Calculated properties

When the reaction Ge-H* + GeH4 → Ge-GeH3* + H2 on H/Si₀.₅Ge₀.₅(100)-(2×1) (two H per dimer, one on each atom) (1.22 nm² surface unit cell, gas-phase pressure of 10 Pa) is calculated with transition-state theory on ωB97M-V//r2SCAN+rVV10 (remark: not checked against measurements; one random arrangement of the alloy), the lg(k_des/s⁻¹) for gaseous product desorption, T = 250 °C is 11.0.
When orthorhombic Pbca (antipolar) HfO₂ doped with Al at a 6.25% cation-site fraction and O-deficient through 1.56% compensating and 1.56% uncompensated O-site vacancies (unstressed, disorder represented by a single Hf₃₀Al₂O₆₂ quasirandom cell) is calculated with r2SCAN+rVV10, the volume per cation site is 32.36 Å3.
When SiO* → O* + Si* on Ru(0001) is calculated with rev-vdW-DF2, the O-Si bond length in the transition state (breaking bond) is 2.16 Å, the magnitude of the imaginary frequency at the transition state in the rigid-slab approximation is 240 1/cm, the Bader charge on the adsorbate in the transition state (net) is -0.30 e and the ZPE(TS) − ZPE(reactant state) is -0.03 eV.
We ran r2SCAN ΔSCF on an O atom (neighbours In at 2.14 Å (which has 5 O), In at 2.18 Å (6 O), In at 2.29 Å (4 O), In at 2.34 Å (6 O); 2.76 Å from the defect) at an O vacancy (charge 0; the missing O was bonded to 3 In; nearest metals In at 1.7 Å, In at 2.0 Å, In at 2.1 Å, In at 3.7 Å and In at 3.7 Å) in a-InGaO (In:Ga = 3:1) (remark: not checked against measurements; a learned potential made the glass; the structure isn't a minimum in HSE06; it may ionize in a larger cell) and found that its O 1s BE shift vs. mean O BE of the defect-free film is -0.06 eV.